Computed values

An O atom (bonded to 2 In and 1 Ga; 3.16 Å from the defect) at an O vacancy (charge +2; the missing O was bonded to 1 In, 1 Ga and 1 Zn; nearest metals Zn at 1.9 Å, In at 2.2 Å, Ga at 2.5 Å, Ga at 3.2 Å and Ga at 3.3 Å) in InGaZnO4 in a low-density amorphous state at 4.75 g/cm³ was studied in LAK on r2SCAN geometries (remark: such values missed their lab check; a learned potential made the glass), where its quadrupole coupling C_Q of ¹⁷O equals 5.61 MHz.